Calculated properties

Compound & Symmetry & Functional & Remark & Result \\
\hline
Cs$_{3}$TbS$_{3}$ & C2/m, No. 12 & HSE06 & 4f levels left out & calculated direct gap E$_{g}$^dir 3.39 eV \\
RbBeVO$_{4}$ & F$\bar{4}$3m, No. 216 & r2SCAN & - & ρ$_{calc}$ 3.10 g/cm³; formation energy with respect to competing phases -15 meV/atom; cohesive energy (E$_{coh}$) 5.62 eV per atom \\
Ce$_{2}$Fe$_{15}$Ga$_{2}$ & R$\bar{3}$m, No. 166 & r2SCAN & - & calculated energy gap 0.00 eV \\
WMn$_{2}$B & I4/mcm, No. 140 & r2SCAN & - & atomic volume 12.8 Å³ per atom \\
EuGa & Pm-3m & PBE & - & ρ$_{calc}$ 7.01 g/cm³; formation energy with respect to competing phases 11 meV/atom; cohesive energy (E$_{coh}$) 2.76 eV per atom; DOS at E$_{F}$ 1.30 per eV per atom \\
SrNiSi2 & Cmcm & r2SCAN & - & E$_{form}$ -0.52 eV per atom \\
USeS & Pnma & the free ion's multiplets & - & free-ion μ$_{eff}$ of the f ion at 300 K 3.7 Bohr magnetons \\
LiCr$_{5}$Se$_{8}$ & C2/m, No. 12 & r2SCAN fit to orders, Monte Carlo & - & Curie point from a fit to magnetic orderings 251 K \\
ordered K$_{0.5}$Li$_{0.5}$F & P4/mmm, No. 123 & r2SCAN & - & atomic volume 14.0 Å³ per atom \\
Pd$_{2}$ZrGa & Fm$\bar{3}$m, No. 225 & r2SCAN & - & E$_{form}$ -0.74 eV per atom \\
CaNi$_{2}$As$_{2}$ & P4/nmm, No. 129 & r2SCAN & - & ρ$_{calc}$ 6.31 g/cm³; formation energy with respect to competing phases 9 meV/atom; cohesive energy (E$_{coh}$) 4.14 eV per atom; DOS at E$_{F}$ 0.57 per eV per atom \\
NaBiHf$_{2}$O$_{6}$ & Imm2, No. 44 & HSE06 & - & calculated energy gap 4.32 eV \\